DFT results

[r2SCAN meta-GGA] Ga-Zn-O in the amorphous phase (Ga:Zn at. ratio 1:5), Zn atom (neighbours O at 1.86, 1.90 and 1.99 Å; nearest metal Zn at 2.85 Å; 2.22 Å from the defect) at an O vacancy (charge +2; the missing O was bonded to 1 Ga and 3 Zn; nearest metals Zn at 2.2 Å, Zn at 2.4 Å, Zn at 2.8 Å, Ga at 2.9 Å and Ga at 3.1 Å) (remark: not checked against measurements; a learned potential made the glass; includes a lasting rearrangement of the glass; without the cell's charged background, about 0.2 eV higher per unit of positive charge; with the core hole its sign may differ): Zn 1s BE shift (initial state only) vs. mean Zn BE of the defect-free film = 1.44 eV, initial-state Zn 1s core-level binding energy shift relative to the same atom in the defect-free structure = 0.84 eV
[r2SCAN meta-GGA] amorphous mixed oxide of indium, gallium and zinc in the atomic proportions 2:1:3, Zn atom (bonded to 4 O; 2.42 Å from the defect) at an O vacancy (charge +2; the missing O was bonded to 2 Ga and 2 Zn; nearest metals Ga at 2.1 Å, Zn at 2.2 Å, Zn at 2.4 Å, Ga at 2.4 Å and Zn at 3.2 Å) (remark: not checked against measurements; a learned potential made the glass; without the cell's charged background, about 0.2 eV higher per unit of positive charge; with the core hole its sign may differ): Zn 1s BE shift (initial state only) vs. mean Zn BE of the defect-free film = -0.04 eV, initial-state Zn 1s core-level binding energy shift relative to the same atom in the defect-free structure = 0.62 eV
[r2SCAN meta-GGA] amorphous Ga-Zn oxide (Ga:Zn = 1:1), Zn atom (bonded to 4 O; 3.85 Å from the defect) at an O vacancy holding two H (charge 0; as two H on metals; the missing O was bonded to 2 Ga and 1 Zn; nearest metals Ga at 1.8 Å, Ga at 2.1 Å, Zn at 2.1 Å, Ga at 3.5 Å and Zn at 3.7 Å) (remark: not checked against measurements; a learned potential made the glass; with the core hole its sign may differ): Zn 1s BE shift (initial state only) vs. mean Zn BE of the defect-free film = -0.33 eV, initial-state Zn 1s core-level binding energy shift relative to the same atom in the defect-free structure = -0.05 eV